Si-terminated hexagonal MoSi2(10-11) surface with a layer of adsorbed C atoms, 1.07 nm² cell by RPBE//rev-vdW-DF2 (remark: not checked against measurements) -> mean formation energy per adsorbate (0.9 per nm², against CH4(g) and H2(g)) 1.94 eV
an adlayer of NH2 on Hf/N-terminated HfN(100), 1.03 nm² cell by optB88-vdW//rev-vdW-DF2 (remark: not checked against measurements; lies above a mixture of thinner and denser layers in rev-vdW-DF2; the program warned about an electronic state) -> mean formation energy per adsorbate (3.9 per nm², against NH3(g) and H2(g)) -1.34 eV, mean formation energy per adsorbate (5.8 per nm², against NH3(g) and H2(g)) -1.37 eV
an adlayer of atomic H on Co/Si-terminated CoSi2(110), 1.21 nm² cell by rev-vdW-DF2 (remark: not checked against measurements) -> mean formation energy per adsorbate (0.8 per nm², against H2(g)) -0.26 eV, mean formation energy per adsorbate (4.9 per nm², against H2(g)) -0.31 eV, mean formation energy per adsorbate (7.4 per nm², against H2(g)) -0.31 eV, mean formation energy per adsorbate (9.9 per nm², against H2(g)) -0.32 eV, mean formation energy per adsorbate (12.4 per nm², against H2(g)) -0.30 eV, mean formation energy per adsorbate (14.8 per nm², against H2(g)) -0.26 eV
SiH3 adlayer on the Si-terminated WSi2(112) surface (tetragonal phase), 1.24 nm² cell by rev-vdW-DF2 (remark: not checked against measurements) -> mean formation energy per adsorbate (2.4 per nm², against SiH4(g) and H2(g)) -0.80 eV, mean formation energy per adsorbate (3.2 per nm², against SiH4(g) and H2(g)) -0.79 eV, mean formation energy per adsorbate (4.0 per nm², against SiH4(g) and H2(g)) -0.75 eV, mean formation energy per adsorbate (4.8 per nm², against SiH4(g) and H2(g)) -0.74 eV, mean formation energy per adsorbate (5.6 per nm², against SiH4(g) and H2(g)) -0.63 eV, mean formation energy per adsorbate (6.4 per nm², against SiH4(g) and H2(g)) -0.55 eV
an adlayer of atomic C on Si-terminated Mo5Si3(110), 1.01 nm² cell by optB88-vdW//rev-vdW-DF2 (remark: not checked against measurements; the surface itself rearranges) -> mean formation energy per adsorbate (8.0 per nm², against CH4(g) and H2(g)) 2.25 eV, mean formation energy per adsorbate (9.9 per nm², against CH4(g) and H2(g)) 2.26 eV, mean formation energy per adsorbate (11.9 per nm², against CH4(g) and H2(g)) 2.38 eV, mean formation energy per adsorbate (12.9 per nm², against CH4(g) and H2(g)) 2.43 eV
an adlayer of N(CH3)2 on Al-terminated Al3Ti(110), 1.4 nm² cell by optB88-vdW//rev-vdW-DF2 (remark: not checked against measurements; lies above a mixture of thinner and denser layers in rev-vdW-DF2) -> mean formation energy per adsorbate (5.0 per nm², against CH4(g), NH3(g) and H2(g)) 1.09 eV
Mo(110) slab with a SiCl adsorbate layer, 1.12 nm² cell by rev-vdW-DF2 (remark: the surface itself rearranges; at best metastable in rev-vdW-DF2; a forced packing, past saturation) -> mean formation energy per adsorbate (14.3 per nm², against SiH4(g), HCl(g) and H2(g)) -0.82 eV
Al(CH3)* on Al/Sc-terminated Al3Sc(111), 1.16 nm² cell by rev-vdW-DF2 (remark: not checked against measurements) -> mean formation energy per adsorbate (0.9 per nm², against Al(s), CH4(g) and H2(g)) 0.07 eV, mean formation energy per adsorbate (3.4 per nm², against Al(s), CH4(g) and H2(g)) 0.06 eV, mean formation energy per adsorbate (5.2 per nm², against Al(s), CH4(g) and H2(g)) 0.09 eV, mean formation energy per adsorbate (6.9 per nm², against Al(s), CH4(g) and H2(g)) 0.09 eV, mean formation energy per adsorbate (8.6 per nm², against Al(s), CH4(g) and H2(g)) 0.22 eV, mean formation energy per adsorbate (10.3 per nm², against Al(s), CH4(g) and H2(g)) 0.36 eV
SiF* adlayer on Si–Ti-terminated C54-TiSi2(131) (cell axes a < b < c), 1.11 nm² cell by rev-vdW-DF2 (remark: not checked against measurements) -> mean formation energy per adsorbate (3.6 per nm², against HF(g), SiH4(g) and H2(g)) -1.82 eV, mean formation energy per adsorbate (5.4 per nm², against HF(g), SiH4(g) and H2(g)) -1.77 eV, mean formation energy per adsorbate (7.2 per nm², against HF(g), SiH4(g) and H2(g)) -1.65 eV, mean formation energy per adsorbate (9.0 per nm², against HF(g), SiH4(g) and H2(g)) -1.58 eV, mean formation energy per adsorbate (10.9 per nm², against HF(g), SiH4(g) and H2(g)) -1.47 eV, mean formation energy per adsorbate (12.7 per nm², against HF(g), SiH4(g) and H2(g)) -1.34 eV
an adlayer of dmap on Si-terminated NiSi2(111), 1.54 nm² cell, dmap: 1-dimethylamino-2-propoxide by RPBE//rev-vdW-DF2 (remark: not checked against measurements) -> mean formation energy per adsorbate (4.6 per nm², against CH4(g), H2O(g), NH3(g) and H2(g)) 6.39 eV
Ni(111) surface with a cyclopentadienyl adlayer, 0.85 nm² cell by rev-vdW-DF2 (remark: not checked against measurements; at best metastable in rev-vdW-DF2; a forced packing, past saturation) -> mean formation energy per adsorbate (4.7 per nm², against CH4(g) and H2(g)) 5.52 eV
an adlayer of MoCp on Si-terminated Mo3Si(110), 1.35 nm² cell by RPBE//rev-vdW-DF2 (remark: not checked against measurements) -> mean formation energy per adsorbate (0.7 per nm², against Mo(s), CH4(g) and H2(g)) 5.47 eV, mean formation energy per adsorbate (1.5 per nm², against Mo(s), CH4(g) and H2(g)) 5.55 eV, mean formation energy per adsorbate (2.2 per nm², against Mo(s), CH4(g) and H2(g)) 5.66 eV, mean formation energy per adsorbate (3.0 per nm², against Mo(s), CH4(g) and H2(g)) 6.24 eV, mean formation energy per adsorbate (4.4 per nm², against Mo(s), CH4(g) and H2(g)) 6.89 eV